DFT results

According to r2SCAN+rVV10, the (1 1 1) Co2 Ga1 Sb1 Ta2 surface [Pmc2_1, orthorhombic] has a specific surface energy of 1.9 J/m².

According to DFT (r2SCAN), the (21-31) Be2 Mg1 O8 P2 surface [R3, rhombohedral] has a specific surface energy of 0.9 J/m².

At the r2SCAN+rVV10 level, the (121) surface of LiAgCdSiS4 [I-4] shows a specific surface energy of 0.7 J/m².

According to DFT (r2SCAN), the (22-1) surface of TiWO5 [Cc] has a specific surface energy of 0.5 J/m².